Relaxed structures from a DFT study of these cases:
- Sc in place of one Ti atom in the top plane of the Ti(0001) surface
- Sc in place of one Ti atom 2.2 Å below the Ti(0001) surface
- Sc in place of one Ti atom 4.5 Å below the Ti(0001) surface

They can include metastable forms, forms that only their symmetry keeps from distorting, and reference structures, such as a clean host or a free molecule. Many lattices were held, and may come from another functional. Learned potentials proposed many of the starting structures, and made any amorphous part.

A slab (1 Sc and 41 Ti atoms), relaxed in rev-vdW-DF2 with the first 14 atoms held:
42
Lattice="7.7096 0 0 -3.8548 6.6767 0 0 0 25" pbc="T T F"
Ti 6.058 0.318 5.5
Ti 1.101 1.272 5.5
Ti 3.855 2.225 5.5
Ti -1.101 3.179 5.5
Ti 1.652 4.133 5.5
Ti 4.405 5.087 5.5
Ti -0.551 6.041 5.5
Ti 4.406 0.636 7.805
Ti -0.551 1.59 7.805
Ti 2.203 2.543 7.805
Ti 4.956 3.497 7.805
Ti 0 4.451 7.805
Ti 2.753 5.405 7.805
Ti -2.203 6.359 7.805
Ti 6.054 0.304 10.15
Ti 1.103 1.28 10.136
Ti 3.861 2.221 10.137
Ti -1.101 3.18 10.127
Ti 1.667 4.137 10.149
Ti 4.395 5.099 10.15
Ti -0.558 6.039 10.136
Ti 4.418 0.632 12.424
Ti -0.582 1.576 12.413
Ti 2.201 2.558 12.424
Ti 4.959 3.532 12.413
Ti 0.028 4.433 12.413
Ti -2.214 6.352 12.425
Ti 2.753 5.407 12.512
Ti 1.098 1.298 14.725
Ti 3.876 2.217 14.725
Ti -1.101 3.18 14.736
Ti -0.57 6.029 14.725
Ti 6.082 0.267 14.867
Ti 1.686 4.183 14.867
Ti 4.348 5.093 14.868
Ti 4.361 0.626 16.911
Ti -0.509 1.618 16.905
Ti 2.235 2.512 16.911
Ti 4.96 3.448 16.905
Ti -0.044 4.474 16.904
Ti -2.19 6.405 16.911
Sc 2.754 5.406 17.557

A slab (1 Sc and 41 Ti atoms), relaxed in rev-vdW-DF2 with the first 14 atoms held:
42
Lattice="7.7096 0 0 -3.8548 6.6767 0 0 0 25" pbc="T T F"
Ti 6.058 0.318 5.5
Ti 1.101 1.272 5.5
Ti 3.855 2.225 5.5
Ti -1.101 3.179 5.5
Ti 1.652 4.133 5.5
Ti 4.405 5.087 5.5
Ti -0.551 6.041 5.5
Ti 4.406 0.636 7.805
Ti -0.551 1.59 7.805
Ti 2.203 2.543 7.805
Ti 4.956 3.497 7.805
Ti 0 4.451 7.805
Ti 2.753 5.405 7.805
Ti -2.203 6.359 7.805
Ti 6.069 0.308 10.14
Ti 1.104 1.281 10.139
Ti 3.859 2.226 10.137
Ti -1.112 3.172 10.139
Ti 1.655 4.126 10.136
Ti 4.401 5.085 10.136
Ti -0.55 6.038 10.17
Ti 4.446 0.666 12.406
Ti -0.55 1.585 12.445
Ti 2.225 2.523 12.44
Ti 4.959 3.518 12.44
Ti 0.012 4.394 12.405
Ti 2.731 5.39 12.44
Ti -2.253 6.371 12.405
Ti 6.128 0.312 14.832
Ti 1.066 1.321 14.831
Ti 3.871 2.26 14.816
Ti -1.131 3.11 14.831
Ti 1.685 4.091 14.815
Ti 4.364 5.068 14.815
Sc -0.548 6.033 14.821
Ti 4.49 0.714 17
Ti 2.231 2.493 16.995
Ti 4.984 3.53 16.997
Ti 0.038 4.331 16.999
Ti 2.71 5.395 16.996
Ti -2.314 6.375 16.999
Ti -0.547 1.581 17.069

A slab (1 Sc and 41 Ti atoms), relaxed in rev-vdW-DF2 with the first 14 atoms held:
42
Lattice="7.7096 0 0 -3.8548 6.6767 0 0 0 25" pbc="T T F"
Ti 6.058 0.318 5.5
Ti 1.101 1.272 5.5
Ti 3.855 2.225 5.5
Ti -1.101 3.179 5.5
Ti 1.652 4.133 5.5
Ti 4.405 5.087 5.5
Ti -0.551 6.041 5.5
Ti 4.406 0.636 7.805
Ti -0.551 1.59 7.805
Ti 2.203 2.543 7.805
Ti 4.956 3.497 7.805
Ti 0 4.451 7.805
Ti 2.753 5.405 7.805
Ti -2.203 6.359 7.805
Ti 6.023 0.282 10.133
Ti 1.149 1.259 10.132
Ti 3.878 2.233 10.14
Ti -1.115 3.228 10.132
Ti 1.648 4.11 10.14
Ti 4.388 5.102 10.14
Ti -0.551 6.041 10.129
Ti 4.351 0.636 12.458
Sc -0.549 1.591 12.474
Ti 2.253 2.546 12.458
Ti 4.931 3.539 12.459
Ti 0.027 4.501 12.457
Ti 2.732 5.362 12.458
Ti -2.174 6.312 12.457
Ti 5.993 0.245 14.847
Ti 1.201 1.248 14.847
Ti 3.913 2.244 14.847
Ti -1.128 3.274 14.848
Ti 1.643 4.074 14.845
Ti 4.365 5.124 14.846
Ti -0.547 6.041 14.846
Ti -0.547 1.589 16.886
Ti 4.39 0.65 17.022
Ti 2.228 2.531 17.022
Ti 4.958 3.523 17.024
Ti 0.025 4.462 17.02
Ti 2.734 5.391 17.021
Ti -2.202 6.334 17.02
